Calculated properties

FePtO3 (R-3) by r2SCAN (remark: not the ground state) -> net magnetic moment 0.00 μB per atom
CsRbK4Te2H2 (I4/mmm, tetragonal) by r2SCAN -> density 3.133 g/cm³, mean distance to the nearest neighbour 2.970 Å, lattice constant a 7.729 Å, lattice constant c 11.21 Å, mean distance from Rb to its 2 nearest neighbours 2.716 Å, mean distance from Cs to its 2 nearest neighbours 2.891 Å
HfPdNi2Ge2 (P4mm), +1% biaxial strain in the (001) plane by LDA -> volume 14.1 Å³ per atom
Ba3Ti2O7 (Fmm2, orthorhombic) by HSE06 -> theoretical band gap 3.86 eV
Pd8Te (I4/mmm, tetragonal) by HSE06 -> formation energy -0.24 eV per atom
BaPdO3 (P63/mmc) by PBEsol -> hole mass (harmonic mean over directions) 2.911 m_e, energy relative to the P63mc structure 15.27 meV/atom
Rb2H2S (C2/c, monoclinic) by WC -> volume 22.6 Å³ per atom
Zr2PdAl3 (R-3m, rhombohedral) by r2SCAN -> resistivity at 300 K 38.8 μΩ cm
MgCaTe2 (P4/mmm, tetragonal) by PBEsol+D3 (remark: doubtful: the gap is so narrow that the bands may be crossed or inverted) -> theoretical smallest direct gap 0.735 eV
Pb4Hg2Se4TeS (Cm), on the lattice of Cd4Hg2Se4TeS by HSE12 -> theoretical band gap 0.81 eV
HfTi3P4 (Pm-3m, cubic) by LDA -> formation energy -1.21 eV per atom
AlB2N3 (P3m1, trigonal), +2% (11-20) biaxial strain, out-of-plane dimension fixed by G0W0+BSE -> refractive index at 589 nm with excitons 2.216
Ti2SSeTe2 (C2, monoclinic), lattice parameters set to Sn2SSeTe2 values by HSE06 -> theoretical smallest direct gap 0.744 eV
W3Cu2 (I4/mmm) by r²SCAN+SOC -> theoretical band gap 0.00 eV
NbVMo2 (Imm2, orthorhombic) by r2SCAN -> density of states within about 0.2 eV of the Fermi level 0.648 states/eV per atom, mean Fermi velocity 5.528 10⁵ m/s, Drude plasma energy (mean over directions) 6.611 eV, resistivity times mean free path, ρλ (mean over directions) 7.802 10⁻¹⁶ Ω m²
Zr4Rh4Bi3Sb (P-43m) by PBEsol -> birefringence (extraordinary less ordinary index) 0.000
Zn2PbO4 (Fd-3m, cubic) by PBEsol -> bulk modulus 151 GPa
LiAgGa2Te4 (I-42m) by r²SCAN+D3(BJ) -> theoretical smallest direct gap 0.666 eV
Mg4Pd2SnGe (P-6m2, hexagonal) by HSE12 -> density of states within about 0.2 eV of the Fermi level 0.189 states/eV per atom
KLuO2 (P6_3/mmc, hexagonal) by MACE-MPA-0 (machine-learned potential) -> elastic constant C44 31.56 GPa, Poisson's ratio (Hill average) 0.253, longitudinal speed of sound in a polycrystal 4.844 km/s, transverse speed of sound in a polycrystal 2.784 km/s, elastic Debye temperature 369.1 K
RbAgTl2BrCl3 (Pm) by PET-OMAD-S (machine-learned potential) -> lowest optical phonon at the zone centre (negative if imaginary) 23.71 cm⁻¹
ScAuZnAl (F-43m, cubic) by PET-OMAD-S (machine-learned potential) -> lowest optical phonon at the zone centre (negative if imaginary) 101.8 cm⁻¹
MgLi5 (P-62m, hexagonal) by PBEsol -> lowest optical phonon at the zone centre (negative if imaginary) 124.5 cm⁻¹
SnHf2SiO8 (Immm, orthorhombic) by DSH -> theoretical smallest direct gap 5.044 eV
Sr2ZrAlO6 (Fm-3m) by r2SCAN -> density 5.178 g/cm³, mean distance to the nearest neighbour 2.094 Å, lattice constant a 7.935 Å, mean distance from the Zr site to its 6 nearest neighbours 2.073 Å
Sr3Al2O6 (tristrontium aluminate) (I4/mmm, tetragonal) by PET-OMAD-S+D3(BJ) (machine-learned potential) -> elastic constant C44 70.54 GPa, Poisson's ratio (Hill average) 0.255, longitudinal speed of sound in a polycrystal 6.945 km/s, transverse speed of sound in a polycrystal 3.986 km/s, elastic Debye temperature 568.8 K
InAl3P2As2 (Cm) by HSE06 -> volume 22.9 Å³ per atom
NbPd5Zn (P4/mmm) by LDA -> density of states within about 0.2 eV of the Fermi level 0.203 states/eV per atom
ScPtNiSn (F-43m) by WC -> formation energy -0.76 eV per atom
KPdO6Br (P312) by r²SCAN+D3(BJ)-ATM (remark: doubtful) -> mean electron effective mass 2.27 electron masses
TiAuAl (Immm, orthorhombic) by r2SCAN -> resistivity at 300 K 45.4 μΩ cm
AgCu (I4_1/amd, tetragonal) by SevenNet-l3i5 (machine-learned potential) -> elastic constant C11 118.2 GPa, elastic constant C12 127.6 GPa, elastic constant C13 104.0 GPa, elastic constant C33 142.2 GPa, elastic constant C44 37.69 GPa